Simulation summary

Ti-on-Al substitutional defect at a CsCl-type NiAl Σ5 (210)[001] symmetric tilt CSL boundary, 5.45 at/nm² of solute / r²SCAN / shortest Ti–Ni interatomic distance: 2.46 angstrom / min. Ti-Ti interatomic distance, d_min: 2.86 angstrom / shortest Ti–Al interatomic distance: 2.92 angstrom / Bader charge on the titanium solute: 1.33 e / GB expansion along the plane normal, referenced to the clean GB: 0.00 angstrom